Calculated properties

* perovskite BaTiO3 with 1 Mg for Ba in 8 formula units, stress-free, space group P4mm, pseudocubic axes a ≤ b ≤ c: PBEsol on r2SCAN+rVV10 geometries (remark: not checked against measurements) mean Born effective charge of Ba along a 2.73 e, mean Born effective charge of Ba along b 2.73 e, mean Born effective charge of Ba along c 2.88 e, mean Born effective charge of Mg along a 2.24 e, mean Born effective charge of Mg along b 2.24 e, mean Born effective charge of Mg along c 2.16 e
* Ba-alloyed SrTiO3 perovskite with 1 Ba on the Sr sublattice per 4 formula units, (001) film at -3% biaxial strain, space group Cmm2, pseudocubic axes a ≤ b: PBEsol on r2SCAN+rVV10 geometries (remark: not checked against measurements; for one orientation of the dopants) mean Born effective charge of Ba along a 2.73 e, mean Born effective charge of Ba along b 2.76 e, mean Born effective charge of Ba along c 2.85 e, mean Born effective charge of Sr along a 2.55 e, mean Born effective charge of Sr along b 2.53 e, mean Born effective charge of Sr along c 2.67 e
* Sn-alloyed BaTiO3 perovskite with 1 Sn on the Ti sublattice per 8 formula units, space group R3m, zero stress, pseudocubic axes with a ≤ b ≤ c: PBEsol on r2SCAN+rVV10 geometries (remark: not checked against measurements) mean Born effective charge of Ba along a 2.80 e, mean Born effective charge of Ba along b 2.80 e, mean Born effective charge of Ba along c 2.80 e, mean Born effective charge of Ti along a 6.04 e, mean Born effective charge of Ti along b 6.04 e, mean Born effective charge of Ti along c 6.04 e
* Ba-alloyed SrTiO3 perovskite with 3 Ba on the Sr sublattice per 4 formula units, lowest arrangement found, (110) film at 0% biaxial strain, space group Pm, pseudocubic axes a ≤ b: PBEsol on r2SCAN+rVV10 geometries (remark: not checked against measurements; for one orientation of the dopants) mean Born effective charge of Ba along a 2.78 e, mean Born effective charge of Ba along b 2.78 e, mean Born effective charge of Ba along c 2.77 e, mean Born effective charge of Sr along a 2.60 e, mean Born effective charge of Sr along b 2.60 e, mean Born effective charge of Sr along c 2.61 e
* perovskite phase of BaTiO3, coherent (001) layer, biaxial misfit strain u_m = +3%, Amm2 phase, pseudo-cubic axes ordered a ≤ b: PBEsol on r2SCAN+rVV10 geometries (remark: not checked against measurements) mean Born effective charge of Ba along a 2.84 e, mean Born effective charge of Ba along b 2.84 e, mean Born effective charge of Ba along c 2.71 e, mean Born effective charge of Ti along a 5.23 e, mean Born effective charge of Ti along b 5.23 e, mean Born effective charge of Ti along c 6.71 e
* Hf-alloyed BaTiO3 perovskite with 6 Hf on the Ti sublattice per 8 formula units, one quasirandom cell at its zero-stress lattice parameters, P4mm space group, pseudocubic axes ordered a ≤ b ≤ c: PBEsol on r2SCAN+rVV10 geometries (remark: not checked against measurements) mean Born effective charge of Ba along a 2.75 e, mean Born effective charge of Ba along b 2.75 e, mean Born effective charge of Ba along c 2.79 e, mean Born effective charge of Hf along a 6.12 e, mean Born effective charge of Hf along b 6.12 e, mean Born effective charge of Hf along c 5.87 e
* Ruddlesden-Popper phase Ba2ZrO4, epitaxial (001) film at 0% misfit strain, I4/mmm symmetry, axes referred to the undistorted Ruddlesden-Popper cell, a ≤ b: PBEsol on r2SCAN+rVV10 geometries (remark: not checked against measurements; functionals give different space groups) mean Born effective charge of Ba along a 2.54 e, mean Born effective charge of Ba along b 2.54 e, mean Born effective charge of Ba along c 3.01 e, mean Born effective charge of Zr along a 5.92 e, mean Born effective charge of Zr along b 5.92 e, mean Born effective charge of Zr along c 5.16 e
* 8-formula-unit perovskite BaTiO3 cell containing 1 Mg and 2 Ta in place of Ti atoms, lowest-energy configuration found, zero stress, space group Cm, pseudocubic axes with a ≤ b ≤ c: PBEsol on r2SCAN+rVV10 geometries (remark: not checked against measurements) mean Born effective charge of Ba along a 2.79 e, mean Born effective charge of Ba along b 2.81 e, mean Born effective charge of Ba along c 2.81 e, mean Born effective charge of Mg along a 2.78 e, mean Born effective charge of Mg along b 2.68 e, mean Born effective charge of Mg along c 2.68 e